Relaxed structures from a DFT study of interstitial Ge near the interface of HfO2/SiO2 on Si0.75Ge0.25(001) strained to Si

They can include metastable forms and reference structures, such as a clean host or a free molecule. Learned potentials proposed many of the starting structures, and made any amorphous part.

A periodic cell (Ge23H4Hf33O130Si100, charge +1, net moment 1 μB), relaxed in r2SCAN:
290
Lattice="10.8885 0 0 0 10.8885 0 1.0626 -0.3853 38.1647" pbc="T T T"
O 2.8 2.759 0.048
Si 3.95 3.889 0.076
O 8.35 8.212 0.129
Si 9.525 9.336 0.174
Si 1.547 1.735 0.305
Si 1.994 7.073 0.282
Si 4.074 9.423 0.281
Si 7.256 7.055 0.372
Si 7.495 1.834 0.481
Si 9.138 3.602 0.481
Ge 5.494 5.245 1.283
Ge 2.812 0.079 1.541
Si 0.258 8.175 1.499
Si 8.527 0.088 1.631
Ge 5.612 8.256 1.647
Si 5.678 2.727 1.702
Si 2.955 5.524 1.729
Ge 0.052 2.764 1.762
Ge 8.359 5.428 1.756
Si 4.252 1.372 2.996
Si 9.836 6.846 2.999
Si 1.524 9.548 2.991
Ge 7.05 9.658 3.003
Ge 1.513 4.182 3.069
Si 4.315 6.866 3.149
Si 9.78 1.302 3.193
Si 6.984 4.082 3.215
Si 5.622 0.063 4.406
Ge 2.925 2.748 4.419
Ge 8.411 8.191 4.385
Si 2.9 8.269 4.431
Si 0.267 -0.03 4.492
Si 8.415 2.702 4.505
Si 0.196 5.538 4.478
Si 5.654 5.495 4.537
Si 1.582 1.376 5.849
Si 6.981 1.388 5.792
Si 4.265 4.131 5.819
Si 9.754 4.127 5.843
Si 1.575 6.88 5.792
Si 9.751 9.546 5.81
Si 4.3 9.585 5.82
Si 7.044 6.855 5.854
Ge 8.361 0.022 7.173
Si 2.97 0.067 7.212
Ge 5.619 2.743 7.177
Si 0.222 2.753 7.209
Ge 2.914 5.507 7.195
Si 8.405 5.497 7.21
Si 5.663 8.215 7.203
Ge 11.073 8.169 7.206
Si 4.3 1.398 8.621
Si 9.738 1.392 8.563
Si 1.558 4.126 8.586
Ge 7.001 4.141 8.579
Si 4.322 6.84 8.581
Si 9.726 6.82 8.632
Ge 1.576 9.584 8.579
Si 7.016 9.553 8.596
Si 11.039 0.02 9.943
Si 2.958 2.816 9.938
Si 5.695 0.047 9.961
Ge 8.359 2.718 9.984
Si 5.634 5.488 9.98
Si 11.098 5.465 9.978
Ge 2.966 8.192 9.99
Si 8.365 8.202 9.977
Si 1.558 1.414 11.161
Si 9.705 4.131 11.315
Si 6.989 6.847 11.321
Si 4.378 9.58 11.316
Si 7.002 1.359 11.428
Si 4.314 4.131 11.395
Si 1.562 6.821 11.356
Si 9.698 9.56 11.385
Ge 2.962 0.122 12.535
Ge 11.057 2.672 12.572
Si 2.975 5.548 12.732
Ge 8.336 5.489 12.724
Si 11.097 8.193 12.71
Si 8.335 -0.011 12.828
Si 5.662 2.744 12.795
Ge 5.683 8.208 12.777
Ge 1.561 4.084 13.911
Si 1.649 9.608 13.896
Si 4.288 1.341 14.107
Si 9.77 1.33 14.089
Si 9.745 6.861 14.107
Si 6.986 4.114 14.189
Si 4.236 6.925 14.208
Ge 7.032 9.537 14.38
Si 0.542 0.181 15.323
Si 2.637 2.51 15.255
Si 8.712 2.976 15.346
Si 10.921 5.223 15.264
Si 3.254 8.776 15.379
Si 5.05 10.427 15.434
Si 5.832 5.767 15.471
Si 8.249 7.842 15.65
O 1.565 1.381 15.76
O 9.819 4.109 15.819
O 7.057 6.76 15.9
H 0.809 5.833 16.362
O 3.063 3.318 16.592
O 8.17 2.191 16.67
O 11.178 10.239 16.717
H 5.292 -0.026 16.84
O 2.458 8.636 16.835
O 5.098 5.418 16.881
O 8.895 8.083 17.139
Si 1.263 9.355 17.696
O 6.462 3.552 18.035
Si 2.585 3.382 18.139
Si 7.844 2.715 18.17
O 1.057 3.969 18.236
O 10.023 5.903 18.155
Si 5.303 4.653 18.284
Si 9.777 7.49 18.377
O 11.209 8.243 18.396
O 2.683 1.898 18.743
O 9.213 3.464 18.66
O 3.817 4.223 18.807
Si 10.492 4.485 18.814
O 1.959 10.261 18.836
O 7.425 1.499 19.121
O 5.947 5.577 19.447
Si 2.062 0.753 19.683
O 8.985 7.721 19.797
O 0.559 1.275 20.038
O 6.659 10.058 20.127
Si 7.522 0.534 20.401
O 10.72 4.736 20.382
O 9.121 0.25 20.573
O 2.924 0.558 21.028
Si 6.379 5.179 20.961
Si 10.38 1.023 21.2
O 7.822 4.519 21.227
Si 9.181 7.979 21.391
Hf 5.988 8.788 21.459
O 5.275 4.143 21.581
O 6.374 6.65 21.667
O 10.354 8.943 21.735
O 7.071 1.194 21.796
O 3.241 5.74 21.81
O 10.018 2.405 22.046
Hf 9.703 4.451 21.985
O 4.139 8.213 22.038
O 9.31 6.569 22.242
O 7.842 8.563 22.214
O 2.84 3.124 22.311
Si 3.878 4.347 22.337
O 1.538 7.681 22.294
O 11.034 0.268 22.479
Si 3 7.166 22.517
O 5.379 10.263 22.721
Hf 3.137 1.016 22.939
O 11.282 4.803 23.293
Hf 0.683 9.218 23.271
O 2.573 9.938 23.436
Hf 7.566 6.621 23.489
Hf 6.568 0.831 23.681
O 4.892 1.943 23.728
O 1.578 1.798 23.881
O 3.83 4.58 23.995
O 6.457 4.988 23.968
Hf 10.422 1.523 24.099
O 8.847 4.846 24.1
O 8.396 1.965 24.152
O 3.331 7.186 24.194
O 5.865 7.596 24.197
Hf 1.834 3.812 24.315
Hf 4.426 9.173 24.269
O 11.451 7.81 24.805
Hf 10.419 6.015 24.879
O 8.721 7.436 24.937
O 10.623 10.583 24.874
O 6.208 10.126 25.034
Hf 5.024 5.902 25.131
O 3.703 0.32 25.2
Hf 7.491 3.588 25.157
O 10.984 3.059 25.398
O 1.367 5.461 25.615
O 6.568 1.65 25.691
Hf 4.528 2.183 25.857
O 2.702 2.993 26.042
O 5.575 3.991 26.081
Hf 2.143 7.298 26.152
O 3.702 8.755 26.173
O 6.689 6.249 26.469
O 3.748 6.005 26.658
O 8.593 9.747 26.664
O 9.774 5.971 26.755
Hf 6.811 -0.27 26.893
Hf 8.285 7.564 26.927
Hf 10.511 10.403 26.924
O 1.441 0.758 26.991
O 1.265 9.1 27.01
Hf 3.006 10.456 27.042
O 7.982 3.735 27.052
O 9.909 1.434 27.168
Hf 0.922 2.699 27.287
O 4.673 0.875 27.494
O 6.487 8.79 27.698
Hf 6.493 4.894 28.035
O 1.927 6.882 28.215
O 9.958 7.917 28.168
O 7.253 1.107 28.329
O 10.374 3.889 28.346
Hf 8.861 2.473 28.512
O 2.221 3.774 28.459
O 4.883 3.651 28.602
Hf 3.364 5.455 28.637
O 8.006 6.15 28.699
Hf 9.939 5.83 28.889
O 5.212 6.368 28.998
O 2.753 9.694 29.006
O 10.601 10.309 29.011
Hf 0.816 8.487 29.112
Hf 5.577 1.853 29.32
O 0.9 1.843 29.489
O 7.28 3.442 29.541
Hf 5.773 8.303 29.53
O 5.394 10.45 29.789
O 3.71 1.477 30.037
Hf 2.336 2.942 30.325
O 11.053 6.91 30.263
O 9.252 1.851 30.417
O 2.878 5.095 30.527
O 7.395 8.211 30.512
Hf 3.594 10.33 30.65
Hf 10.877 0.463 30.717
O 9.52 4.635 30.88
O 4.402 8.439 31.03
O 0.902 9.332 31.023
O 5.843 2.441 31.36
Hf 7.913 3.203 31.524
O 1.918 0.816 31.736
O 1.039 3.653 31.797
Si 10.562 4.473 32.091
Si 7.711 8.391 32.084
O 3.485 3.346 32.186
O 7.067 4.887 32.221
Hf 11.161 7.836 32.266
O 9.873 0.072 32.426
O 2.389 7.171 32.405
O 9.169 7.829 32.37
O 7.451 9.929 32.493
Si 4.803 2.542 32.606
Hf 2.496 5.146 32.594
O 7.793 1.686 32.794
O 11.223 5.778 32.767
O 3.188 9.789 32.835
O 6.493 7.563 32.879
O 4.219 1.074 33.017
Si 8.406 0.228 33.075
Si 2.708 0.419 33.118
O 4.728 5.908 33.095
Hf 4.056 7.915 33.08
O 9.738 3.558 33.195
Si 6.378 5.915 33.222
O 5.412 3.259 33.939
O 11.256 8.708 34.062
O 1.871 0.709 34.439
O 2.433 5.165 34.575
O 7.218 5.843 34.631
O 8.284 0.061 34.711
Si 9.951 3.419 34.846
O 3.443 7.58 34.966
O 11.464 2.834 35.203
O 3.437 2.458 35.434
O 8.739 2.53 35.421
Si 5.058 2.717 35.431
O 9.664 4.911 35.391
O 9.311 7.486 35.363
Si 1.9 1.895 35.545
Si 10.812 8.147 35.492
O 6.159 1.517 35.636
Si 8.535 6.08 35.559
Si 2.462 6.425 35.579
Si 7.782 1.238 35.69
O 11.858 6.984 35.907
O 5.35 3.757 36.658
O 10.861 9.237 36.744
O 1.809 1.232 37.031
O 2.878 5.853 37.065
O 7.951 6.049 37.079
O 8.08 0.805 37.219
H 5.78 9.604 37.235
H 10.702 3.668 37.335
O 4.056 7.898 38.004

A periodic cell (Ge23H4Hf33O130Si100, charge +1, net moment 1 μB), relaxed in r2SCAN:
290
Lattice="10.8885 0 0 0 10.8885 0 1.0626 -0.3853 38.1647" pbc="T T T"
O 8.314 8.188 0.132
Si 9.482 9.325 0.216
Si 1.776 1.939 0.277
Si 4.04 9.414 0.29
Si 7.273 6.982 0.398
Si 1.942 7.077 0.386
Si 7.485 1.873 0.546
Si 9.166 3.61 0.516
Si 4.15 4.057 0.599
Ge 2.894 0.175 1.549
Si 0.206 8.186 1.571
Ge 5.583 8.172 1.605
Si 8.501 0.098 1.667
Ge 0.135 2.797 1.742
Si 5.713 2.813 1.813
Ge 8.342 5.421 1.793
Si 2.951 5.568 1.899
Si 4.306 1.409 3.048
Si 9.793 6.846 3.038
Si 1.543 9.615 2.965
Ge 6.994 9.633 2.972
Ge 1.462 4.241 3.145
Si 9.801 1.347 3.167
Si 6.965 4.163 3.243
Si 4.335 6.895 3.192
Si 5.617 0.051 4.444
Ge 2.919 2.781 4.445
Ge 8.374 8.213 4.406
Si 2.916 8.303 4.42
Si 0.268 0.01 4.493
Si 8.397 2.761 4.482
Si 5.652 5.54 4.583
Si 0.138 5.561 4.559
Si 6.998 1.404 5.778
Si 4.261 4.159 5.835
Si 1.573 6.917 5.787
Si 9.745 9.573 5.797
Si 1.578 1.406 5.866
Si 9.714 4.138 5.888
Si 7.032 6.886 5.896
Si 4.281 9.6 5.852
Ge 8.364 0.046 7.186
Si 2.959 0.093 7.238
Si 0.212 2.774 7.235
Ge 5.623 2.756 7.183
Ge 2.904 5.536 7.213
Si 5.648 8.24 7.241
Ge 11.066 8.2 7.214
Si 8.383 5.519 7.255
Si 4.297 1.422 8.632
Si 9.732 1.41 8.581
Si 1.548 4.154 8.599
Ge 6.98 4.158 8.602
Si 9.723 6.848 8.644
Si 4.311 6.859 8.603
Ge 1.562 9.609 8.594
Si 7.012 9.583 8.61
Si 11.028 0.039 9.974
Si 5.689 0.073 9.982
Ge 8.348 2.735 10.01
Si 2.953 2.841 9.953
Si 5.617 5.503 10.015
Si 11.092 5.492 9.997
Ge 2.951 8.213 10.014
Si 8.359 8.227 9.994
Si 1.555 1.435 11.171
Si 9.697 4.154 11.324
Si 6.984 6.868 11.332
Si 4.372 9.598 11.325
Si 4.3 4.147 11.421
Si 1.552 6.842 11.377
Si 9.686 9.579 11.407
Si 6.992 1.378 11.45
Ge 2.954 0.141 12.558
Ge 11.052 2.692 12.593
Ge 8.327 5.506 12.747
Si 11.085 8.21 12.734
Si 5.652 2.762 12.82
Si 2.962 5.566 12.757
Ge 5.678 8.227 12.799
Si 8.323 0.006 12.852
Ge 1.548 4.105 13.931
Si 1.641 9.623 13.91
Si 9.764 1.346 14.1
Si 4.28 1.356 14.127
Si 9.736 6.876 14.126
Si 6.979 4.131 14.206
Si 4.227 6.942 14.22
Ge 7.021 9.557 14.401
Si 0.534 0.194 15.343
Si 2.623 2.526 15.276
Si 10.912 5.24 15.293
Si 8.706 2.99 15.365
Si 3.244 8.788 15.396
Si 5.822 5.781 15.492
Si 5.04 10.446 15.461
Si 8.237 7.857 15.671
O 1.552 1.397 15.779
O 9.811 4.122 15.836
O 7.044 6.777 15.918
H 0.802 5.853 16.387
O 3.055 3.335 16.605
O 8.161 2.194 16.677
O 11.167 10.24 16.726
O 2.442 8.633 16.843
H 5.284 -0.012 16.867
O 5.082 5.427 16.893
O 8.887 8.097 17.153
Si 1.25 9.354 17.708
O 6.449 3.555 18.03
Si 7.83 2.717 18.18
Si 2.573 3.391 18.154
O 1.044 3.976 18.239
O 10.006 5.906 18.159
Si 5.293 4.656 18.297
Si 9.765 7.493 18.392
O 11.199 8.243 18.406
O 2.671 1.902 18.743
O 9.201 3.466 18.663
O 3.807 4.229 18.821
Si 10.477 4.489 18.824
O 1.955 10.265 18.834
O 7.407 1.496 19.12
O 5.946 5.579 19.45
Si 2.054 0.756 19.686
O 8.968 7.725 19.803
O 11.44 1.273 20.038
O 6.652 10.048 20.124
Si 7.513 0.525 20.399
O 10.712 4.744 20.386
O 9.114 0.251 20.562
O 2.923 0.552 21.021
Si 6.379 5.177 20.965
Si 10.37 1.021 21.2
O 7.819 4.508 21.217
Si 9.17 7.981 21.398
Hf 5.978 8.781 21.463
O 5.27 4.139 21.571
O 6.379 6.649 21.665
O 10.35 8.939 21.732
O 7.062 1.187 21.791
O 3.232 5.732 21.803
O 10.014 2.405 22.043
Hf 9.695 4.448 21.993
O 4.128 8.201 22.018
O 9.297 6.567 22.238
O 7.835 8.569 22.222
O 2.835 3.115 22.298
Si 3.871 4.339 22.326
O 1.526 7.667 22.297
O 11.022 0.261 22.476
Si 2.992 7.158 22.512
O 5.361 10.257 22.718
Hf 3.131 1.003 22.935
O 11.282 4.806 23.286
Hf 0.675 9.208 23.273
O 2.564 9.925 23.424
Hf 7.564 6.626 23.497
Hf 6.564 0.817 23.675
O 4.885 1.931 23.712
O 1.574 1.79 23.872
O 6.453 4.989 23.946
O 3.825 4.57 23.985
Hf 10.419 1.51 24.104
O 8.395 1.948 24.14
O 8.847 4.843 24.093
O 3.329 7.18 24.189
O 5.857 7.596 24.186
Hf 1.829 3.806 24.303
Hf 4.412 9.169 24.272
O 11.457 7.804 24.813
Hf 10.422 6.01 24.879
O 8.734 7.435 24.931
O 10.633 10.569 24.869
O 6.21 10.111 25.025
Hf 7.482 3.578 25.133
Hf 5.018 5.894 25.118
O 3.696 0.3 25.189
O 10.984 3.06 25.385
O 1.373 5.453 25.612
O 6.559 1.641 25.67
Hf 4.519 2.172 25.825
O 2.699 2.985 26.03
O 5.573 3.981 26.05
Hf 2.146 7.285 26.164
O 3.704 8.746 26.18
O 6.698 6.244 26.44
O 8.604 9.737 26.649
O 3.757 5.997 26.659
O 9.783 5.968 26.754
Hf 8.297 7.557 26.923
Hf 10.52 10.396 26.925
Hf 6.817 10.591 26.881
O 1.449 0.751 26.986
O 7.99 3.736 27.015
O 1.271 9.091 27.022
O 9.916 1.431 27.134
Hf 3.002 10.438 27.063
Hf 0.923 2.694 27.275
O 4.674 0.86 27.46
O 6.518 8.762 27.696
Hf 6.499 4.898 28.008
O 1.937 6.877 28.226
O 9.961 7.905 28.176
O 7.263 1.103 28.284
O 10.373 3.886 28.329
Hf 8.867 2.469 28.481
O 2.212 3.773 28.451
O 4.878 3.659 28.553
Hf 3.373 5.445 28.646
O 8.002 6.161 28.686
Hf 9.937 5.822 28.895
O 5.223 6.362 28.999
O 2.736 9.704 29.042
O 10.591 10.304 29.002
Hf 11.694 8.478 29.132
Hf 5.567 1.851 29.22
O 0.868 1.831 29.477
O 7.294 3.466 29.483
Hf 5.821 8.283 29.54
O 5.414 10.42 29.729
O 3.701 1.462 29.977
Hf 2.317 2.914 30.303
O 11.056 6.883 30.269
O 9.229 1.837 30.387
O 2.908 5.061 30.537
O 7.436 8.228 30.545
Hf 10.84 0.449 30.726
Hf 3.657 10.333 30.659
O 9.529 4.615 30.872
O 11.696 9.306 31.04
O 4.459 8.446 31.05
O 5.861 2.36 31.209
Hf 7.898 3.197 31.479
O 1.858 0.781 31.717
O 1.051 3.632 31.788
Si 10.573 4.451 32.084
Si 7.728 8.389 32.125
O 3.479 3.255 32.155
O 7.08 4.884 32.197
Hf 11.169 7.805 32.298
Si 4.796 2.385 32.428
O 2.418 7.111 32.396
O 9.179 7.809 32.426
O 9.857 0.101 32.472
Hf 2.525 5.091 32.611
O 7.461 9.918 32.559
O 4.211 0.888 32.745
O 7.787 1.699 32.744
O 11.242 5.748 32.766
O 3.077 9.692 32.83
O 6.496 7.549 32.89
Si 2.663 0.342 33.073
Si 8.382 0.26 33.112
O 4.759 5.867 33.116
Hf 4.068 7.877 33.081
O 9.773 3.534 33.196
Si 6.414 5.898 33.227
O 5.541 3.001 33.687
O 11.291 8.672 34.102
O 1.971 0.726 34.446
O 2.429 5.187 34.595
O 7.347 5.857 34.591
O 8.171 0.173 34.747
Si 10.048 3.428 34.836
O 3.492 7.566 34.987
Si 5.125 2.926 35.246
O 11.561 2.853 35.172
O 3.532 2.546 35.301
O 9.799 4.937 35.356
O 9.36 7.489 35.449
Si 2.028 1.96 35.509
O 8.846 2.573 35.465
Si 8.637 6.055 35.555
Si 2.504 6.43 35.619
Si 10.862 8.152 35.553
Si 7.793 1.369 35.765
O 6.223 1.858 35.831
O 5.321 4.414 35.759
O 1.032 7.009 35.996
O 10.871 9.246 36.797
O 2.016 1.365 37.022
Ge 5.572 5.521 37.14
O 2.956 5.866 37.119
O 8.033 5.891 37.091
H 5.71 9.511 37.188
O 8.1 0.859 37.266
H 10.678 3.69 37.354
O 3.849 8.03 38.133
O 4.064 2.602 38.158

A periodic cell (Ge23H4Hf33O130Si100, charge +1, net moment 1 μB), relaxed in r2SCAN:
290
Lattice="10.8885 0 0 0 10.8885 0 1.0626 -0.3853 38.1647" pbc="T T T"
O 2.694 3.037 0.066
O 8.165 8.303 0.118
Si 9.363 9.404 0.171
Si 1.56 1.893 0.329
Si 3.903 9.552 0.271
Si 7.17 7.06 0.396
Si 1.79 7.324 0.391
Si 7.396 1.909 0.453
Si 9.054 3.68 0.459
Si 8.422 0.193 1.632
Ge 2.788 0.252 1.599
Si 5.596 2.887 1.635
Si 0.05 8.316 1.585
Ge 5.454 8.272 1.57
Ge 10.87 2.872 1.737
Ge 8.26 5.501 1.759
Si 2.899 5.862 1.842
Ge 6.909 9.727 2.931
Si 4.238 1.526 2.999
Ge 1.466 4.334 2.984
Si 9.707 6.908 3.025
Si 1.437 9.698 2.988
Si 6.823 4.239 3.139
Si 9.675 1.439 3.173
Si 4.248 7.064 3.233
Si 5.549 0.166 4.403
Ge 2.858 2.89 4.391
Si 8.259 2.863 4.438
Ge 8.287 8.3 4.372
Si 0.166 0.114 4.489
Si 0.136 5.631 4.473
Si 5.566 5.629 4.536
Si 2.817 8.428 4.463
Si 1.511 1.513 5.826
Si 6.915 1.496 5.768
Si 9.656 4.228 5.805
Si 4.188 4.252 5.809
Si 1.501 6.991 5.78
Si 4.215 9.728 5.84
Si 9.662 9.65 5.78
Si 6.958 6.965 5.859
Ge 8.288 0.131 7.163
Si 2.889 0.209 7.219
Ge 5.545 2.846 7.165
Si 11.021 2.866 7.189
Ge 2.838 5.618 7.198
Si 8.335 5.607 7.2
Si 5.577 8.33 7.205
Ge 10.988 8.28 7.194
Si 9.671 1.49 8.55
Si 4.23 1.514 8.626
Si 1.476 4.232 8.572
Ge 6.934 4.242 8.563
Si 4.251 6.944 8.579
Si 9.656 6.924 8.625
Ge 1.502 9.693 8.562
Si 6.944 9.66 8.588
Si 10.968 0.119 9.942
Si 2.882 2.927 9.936
Si 5.625 0.148 9.963
Ge 8.292 2.815 9.98
Si 5.567 5.585 9.979
Si 11.029 5.569 9.976
Ge 2.892 8.295 9.988
Si 8.294 8.304 9.972
Si 1.497 1.507 11.151
Si 9.646 4.222 11.308
Si 6.929 6.939 11.315
Si 4.318 9.666 11.314
Si 6.941 1.451 11.425
Si 4.248 4.228 11.392
Si 1.499 6.917 11.355
Si 9.631 9.654 11.381
Ge 2.897 0.21 12.531
Ge 11.002 2.762 12.576
Si 2.913 5.639 12.736
Ge 8.276 5.576 12.724
Si 11.031 8.285 12.71
Si 8.273 0.078 12.832
Si 5.598 2.834 12.791
Ge 5.629 8.291 12.789
Ge 1.511 4.167 13.918
Si 1.596 9.688 13.892
Si 4.233 1.417 14.096
Si 9.724 1.406 14.086
Si 9.691 6.941 14.106
Si 6.936 4.189 14.183
Si 4.188 6.992 14.216
Ge 6.984 9.62 14.393
Si 0.496 0.254 15.333
Si 2.59 2.584 15.258
Si 8.664 3.048 15.345
Si 10.866 5.302 15.268
Si 3.205 8.844 15.366
Si 4.994 10.508 15.434
Si 5.79 5.827 15.485
Si 8.205 7.911 15.667
O 1.51 1.463 15.766
O 9.76 4.189 15.817
O 7 6.842 15.9
H 0.749 5.915 16.367
O 3.051 3.369 16.595
O 8.129 2.247 16.661
O 11.141 10.303 16.723
H 5.222 0.06 16.84
O 2.404 8.677 16.813
O 5.103 5.441 16.906
O 8.857 8.109 17.16
Si 1.226 9.401 17.689
Si 2.574 3.417 18.143
O 6.431 3.543 18.089
Si 7.832 2.73 18.181
O 1.042 3.995 18.226
O 10.013 5.932 18.177
Si 5.294 4.672 18.31
Si 9.754 7.518 18.391
O 11.174 8.292 18.394
O 2.685 1.929 18.739
O 9.202 3.488 18.652
O 3.8 4.26 18.822
Si 10.481 4.505 18.82
O 1.955 10.292 18.819
O 7.463 1.482 19.113
O 5.953 5.589 19.47
Si 2.078 0.775 19.678
O 8.973 7.731 19.819
O 0.58 1.292 20.049
O 6.695 10.039 20.128
Si 7.555 0.518 20.398
O 10.729 4.73 20.387
O 9.153 0.23 20.575
O 2.955 0.552 21.009
Si 6.413 5.16 20.971
Si 10.408 1.005 21.21
O 7.855 4.492 21.22
Si 9.2 7.961 21.414
Hf 6.03 8.762 21.459
O 5.315 4.114 21.586
O 6.42 6.624 21.692
O 10.388 8.907 21.749
O 7.102 1.176 21.794
O 3.281 5.705 21.82
Hf 9.731 4.425 21.999
O 10.047 2.38 22.065
O 4.191 8.174 22.065
O 7.869 8.551 22.246
O 2.882 3.09 22.317
Si 3.92 4.313 22.346
O 9.33 6.543 22.252
O 1.585 7.65 22.296
O 11.071 0.237 22.476
Si 3.043 7.128 22.532
O 5.412 10.232 22.72
Hf 3.183 0.975 22.927
O 11.323 4.764 23.301
Hf 0.726 9.181 23.276
O 2.616 9.905 23.432
Hf 7.6 6.585 23.517
Hf 6.612 0.791 23.68
O 4.931 1.898 23.733
O 1.628 1.751 23.882
O 3.873 4.54 24.005
O 6.501 4.941 23.983
Hf 10.468 1.482 24.107
O 8.89 4.804 24.108
O 8.442 1.919 24.162
O 3.37 7.142 24.207
O 5.905 7.545 24.235
Hf 1.878 3.767 24.32
Hf 4.471 9.132 24.277
O 11.5 7.763 24.81
Hf 10.466 5.969 24.891
O 10.674 10.536 24.869
O 8.771 7.386 24.959
O 6.276 10.074 25.022
O 3.767 0.253 25.21
Hf 7.536 3.539 25.172
Hf 5.07 5.847 25.156
O 11.036 3.01 25.407
O 1.416 5.412 25.623
O 6.613 1.598 25.692
Hf 4.574 2.124 25.86
O 2.752 2.942 26.046
O 5.62 3.931 26.096
Hf 2.198 7.242 26.159
O 3.761 8.698 26.184
O 6.746 6.179 26.49
O 3.797 5.946 26.682
O 8.661 9.68 26.674
O 9.822 5.905 26.768
Hf 8.343 7.496 26.949
Hf 10.578 10.346 26.917
Hf 6.88 10.552 26.884
O 1.503 0.697 26.984
O 1.323 9.035 27.018
O 8.032 3.67 27.066
Hf 3.067 10.394 27.058
O 9.971 1.372 27.169
Hf 0.986 2.64 27.298
O 4.726 0.82 27.502
O 6.55 8.731 27.704
Hf 6.551 4.828 28.061
O 1.989 6.825 28.229
O 10.008 7.834 28.199
O 7.315 1.036 28.323
O 10.431 3.821 28.35
Hf 8.92 2.406 28.517
O 2.281 3.728 28.47
O 4.941 3.596 28.638
Hf 3.42 5.405 28.671
O 8.058 6.077 28.725
Hf 9.991 5.753 28.912
O 5.27 6.314 29.018
O 2.816 9.636 29.018
O 10.672 10.232 28.999
Hf 0.873 8.406 29.12
Hf 5.64 1.78 29.316
O 0.974 1.782 29.475
Hf 5.841 8.248 29.54
O 7.349 3.362 29.562
O 5.455 10.383 29.796
O 3.77 1.413 30.045
Hf 2.4 2.884 30.331
O 11.117 6.82 30.276
O 9.33 1.764 30.415
O 7.46 8.141 30.525
O 2.928 5.034 30.564
Hf 10.952 0.38 30.692
Hf 3.657 10.267 30.665
O 9.592 4.544 30.894
O 4.474 8.376 31.05
O 0.971 9.23 31.022
O 5.935 2.298 31.354
Hf 7.995 3.077 31.554
O 1.958 0.722 31.729
O 1.117 3.557 31.829
Si 10.636 4.383 32.105
Si 7.775 8.261 32.103
O 3.573 3.264 32.184
O 7.115 4.749 32.262
Hf 11.221 7.741 32.276
O 9.96 -0.105 32.364
O 2.458 7.072 32.436
O 9.227 7.676 32.375
Si 4.868 2.409 32.572
O 7.525 9.785 32.563
Hf 2.581 5.052 32.654
O 7.917 1.528 32.793
O 11.302 5.682 32.792
O 3.199 9.675 32.844
O 6.543 7.426 32.872
O 4.247 0.944 32.951
Si 8.532 0.07 33.08
Si 2.727 0.307 33.116
O 4.767 5.795 33.132
Hf 4.127 7.833 33.08
O 9.796 3.46 33.192
Si 6.421 5.786 33.248
O 5.511 3.06 33.913
O 11.267 8.598 34.082
O 1.899 0.607 34.44
O 8.565 -0.105 34.718
O 2.497 5.139 34.66
O 7.23 5.738 34.676
Si 9.998 3.301 34.846
O 3.52 7.55 34.987
O 11.537 2.758 35.185
O 6.257 1.048 35.285
Si 5.21 2.313 35.329
O 3.56 2.254 35.403
O 8.79 2.384 35.379
O 9.675 4.788 35.396
O 9.34 7.357 35.409
Si 1.973 1.804 35.54
Si 10.811 8.081 35.526
Si 7.876 1.043 35.622
Si 8.554 5.956 35.603
Si 2.515 6.434 35.618
O 1.027 6.976 35.984
O 5.764 3.081 36.62
O 10.796 9.205 36.744
O 1.861 1.228 37.051
O 7.968 5.922 37.13
O 8.005 0.789 37.213
O 2.958 5.968 37.173
H 5.598 9.665 37.188
H 10.644 3.751 37.324
Ge 5.149 5.758 37.837
O 3.624 8.291 38.044
Si 5.201 3.413 38.131
